| Formula | Symmetry | System | Theory | Result |
|---|---|---|---|---|
| ordered InP0.5As0.5 | P-4m2 | (001) biaxial strain, ε = +1.2% | PBE+D3 | volume 27.9 Å³ per atom |
| Sr2PbSnO6 | P4/mmm | - | SevenNet-l3i5 (machine-learned potential) | lowest optical phonon at the zone centre (negative if imaginary) -99.09 cm⁻¹ |
| WAs2 (tungsten diarsenide) | I4/mmm | - | DFT-PBE | density of states within about 0.2 eV of the Fermi level 0.795 states/eV per atom; mean Fermi velocity 4.768 10⁵ m/s |
| MgZnO2 | R3m | -1.5% biaxial strain in the (0001) plane | DFT-PBE | lattice constant a 3.221 Å; lattice constant c 16.07 Å; density 4.197 g/cm³; mean distance to the nearest neighbour 1.979 Å; shortest distance from Zn to its first shell of neighbours 1.994 Å; longest distance from Zn to its first shell of neighbours 1.999 Å |